Pb replacing Bi in YBi3O6 (space group R-3) was studied in r²SCAN, against HSE06's band edges, where its defect's donor level, below the conduction-band bottom equals 2.46 eV, its defect's deepest level, from the nearer band edge equals 1.05 eV and its defect's acceptor level, above the valence-band top equals 1.05 eV. Tl replacing Cd in Mg3CdS4 (space group P-43m) was studied in r²SCAN, against HSE06's band edges, where its defect's donor level, below the conduction-band bottom equals 1.42 eV, its defect's acceptor level, above the valence-band top equals 2.84 eV and its defect's deepest level, from the nearer band edge equals 1.42 eV.